Calculated properties

Within r2SCAN, the (010) surface of Ta2VC2 [C2/m] (ending in Ta2VC2 over Ta2VC2) is found to have an E_surf of 2.22 J/m^2.
A (001) slab of silver fluorophosphate (Ag2PO3F) [C2/c] (outermost layer a half-occupied layer of Ag, subsurface F) was studied in r2SCAN, where its E_surf equals 0.24 J/m^2.
Within r2SCAN, the PdAu4In2(010) surface [Cmmm] (outermost layer a half-occupied layer of PdIn2, subsurface 4 Au) is found to have an E_surf of 0.86 J/m^2.
The (010) surface of DyNiGa2 [Cmcm] (ending in Dy over 2 Ga) was studied in r2SCAN, where its E_surf equals 1.31 J/m^2.
the PrRhSi2(110) surface [Cmcm] (outermost layer Pr, subsurface Si) was studied in r2SCAN, where its E_surf equals 1.47 J/m^2.
The (010) surface of Ba2Rh2In3 [C2/m] (ending in Ba2Rh2In3 over Ba2Rh2In3) was studied in r2SCAN, where its E_surf equals 0.83 J/m^2.
the Ca3Al2P4(110) surface [C2/c] (outermost layer Ca, subsurface P) was studied in r2SCAN, where its E_surf equals 0.94 J/m^2.
Within r2SCAN, the Sc3RuSi3(100) surface [Pnma] (outermost layer Sc, subsurface RuSi) is found to have an E_surf of 1.92 J/m^2.